- Y2Si2O7 (Pnma): r2SCAN meta-GGA principal EFG component V_zz at the Y site 4.59 ×10²¹ V/m², asymmetry parameter of the electric field gradient at Y 0.70
- Zr6C4P (Cmcm): r2SCAN meta-GGA principal EFG component V_zz at the P site -3.13 ×10²¹ V/m², asymmetry parameter of the electric field gradient at P 0.74
- intermetallic Ag2Zn5Ga5 (C2/m): r2SCAN meta-GGA principal EFG component V_zz at the Ag site 1.66 ×10²¹ V/m², asymmetry parameter of the electric field gradient at Ag 0.73
- intermetallic Mn2RhAu (Pmmm): r2SCAN meta-GGA principal EFG component V_zz at the Mn site -1.49 ×10²¹ V/m², asymmetry parameter of the electric field gradient at Mn 0.93, size of the Mn NMR quadrupolar coupling C_Q 11.9 MHz, highest nuclear quadrupole resonance frequency of manganese 3.18 MHz, principal EFG component V_zz at the Rh site 4.10 ×10²¹ V/m², asymmetry parameter of the electric field gradient at Rh 0.70